Simulation summary

CaAu$_{2}$In$_{2}$(100) (I4/mmm, no. 139), thickness t = 6.5 Å by r2SCAN (remark: doubtful) => density of states within about 0.2 eV of the Fermi level 0.629 states/eV per atom
TiTaW$_{2}$ (F$\bar{4}$3m, no. 216), neutral point defect O$_{\mathrm{i}}$, 32-site supercell, all Δμ = 0 relative to the elemental phases by PBEsol => defect formation energy -2.85 eV
Be3N2 (P63/mmc), (10-10) surface, 7.4 Å film by HSE06 => ionization potential 5.75 eV
Y6MnSn2 (P-62m), (10-10) surface, 20.9 Å film by r2SCAN (remark: doubtful) => surface energy 1.09 J/m²
V$_{2}$CdCl$_{6}$ (C2/m, no. 12), 2D slab, layer count 2 by HSE06 (remark: not the ground state; doubtful) => hole mass (harmonic mean over directions) 5.411 m_e
Bi$_{3}$SeS$_{3}$ (P2$_{1}$/m, no. 11) by PBEsol => lattice constant a 9.035 Å, lattice constant b 3.832 Å, lattice constant c 11.34 Å, density 6.789 g/cm³, mean distance to the nearest neighbour 2.749 Å, β of the conventional cell 90.81 °
ordered SnSi$_{1.5}$Ge$_{1.5}$C (C2, no. 5) by HSE06 => calculated widest gap near the Fermi level 0.552 eV, calculated gap between filled and empty levels 0.552 eV
AgHg$_{2}$AlSe$_{4}$(100) (I$\bar{4}$2m, no. 121), thickness t = 6.0 Å by r2SCAN => calculated smallest direct gap 2.185 eV
BiInO3 (Pnma), Ge substituting for Bi, 1 in 8 by PBEsol (remark: doubtful) => calculated widest gap near the Fermi level 1.043 eV
NiCu$_{2}$Al (I$\bar{4}$m2, no. 119) by r2SCAN+rVV10 => density of states within about 0.4 eV of the Fermi level 0.386 states/eV per atom
In6GaAlN8 (Pm), neutral N vacancy (site 6 of 8), 32-atom cell by DD-PBE0 (remark: doubtful) => net spin moment of the cell 1 μB
cinnabar-phase cadmium telluride, point defect Mo$_{\mathrm{Cd}}$, 1 of 12 replaced by optB88-vdW (remark: doubtful: the moment doesn't fit the electron count, so bands are partly filled on this k-mesh) => net spin moment of the cell 2.111 μB, largest spin moment on one atom 1.987 μB
GdVO4 (I41/a), (001) surface, 5.6 Å film by HSE12s => net moment 1.17 μB per atom
WIrCo2 (Cmcm), (010) surface, 8.9 Å film by HSE06 => calculated band gap 0.00 eV
ramsdellite TiO2 (Pnma), Ni substituting for Ti, 1 in 8 by DD-RSH-CAM => calculated widest gap near the Fermi level 3.725 eV, calculated gap between filled and empty levels 3.725 eV [experimental value: undoped TiO2 (phase not stated): band gap = 3.2 eV]
ordered In$_{0.5}$Ga$_{0.125}$Al$_{0.375}$N (Cm, no. 8), neutral point defect V$_{\mathrm{In}}$ (site 4 of 4), 32-atom simulation cell by rVV10 (remark: doubtful: the moment doesn't fit the electron count, so bands are partly filled on this k-mesh) => net spin moment of the cell 1.873 μB, largest spin moment on one atom 0.425 μB
Bi$_{2}$Sb$_{4}$SeTe$_{8}$ (Cm, no. 8) by PBEsol+D3 (remark: doubtful) => hole mass (harmonic mean over directions) 0.169 m_e
Pb5HgTe6 (C2/m), (010) surface, 13.5 Å film by PBEsol => surface energy 0.28 J/m²
AgAlO2 (Pna21), As substituting for Al, 1 in 8 by HSE06 => calculated widest gap near the Fermi level 2.062 eV, calculated gap between filled and empty levels 2.062 eV [experimental value: undoped AgAlO2 (orthorhombic β, Pna21): band gap = 2.95 eV]
Zr$_{4}$MnRh$_{3}$(110) (P4/mmm, no. 123), thickness t = 9.1 Å by r2SCAN+rVV10 (remark: doubtful) => density of states within about 0.2 eV of the Fermi level 0.582 states/eV per atom
PdNi7Ge2Si6 (Pm), neutral Ni vacancy (next to 2 Ni, 2 Pd and 6 Si), 32-atom cell, from the pure elements by MACE-MPA-0 (machine-learned potential) => defect formation energy 2.01 eV
CaMgSbI (R$\bar{3}$m, no. 166), 2D slab, layer count 2 by LDA => electron affinity 3.96 eV
barium bromide (BaBr$_{2}$) (P31m, no. 157), point defect Sr$_{\mathrm{Ba}}$ (site 1 of 2), 1 of 9 replaced by evGW@r2SCAN => calculated widest gap near the Fermi level 6.414 eV, calculated gap between filled and empty levels 6.414 eV
ordered W$_{0.5}$Mo$_{0.5}$S$_{0.5}$Se$_{1.5}$ (P2/m, no. 10), point defect Cl$_{\mathrm{Se}}$ (site 3 of 3), 1 of 12 replaced by HSE06+D3(BJ) => calculated widest gap near the Fermi level 0.721 eV, calculated gap between filled and empty levels 0.000 eV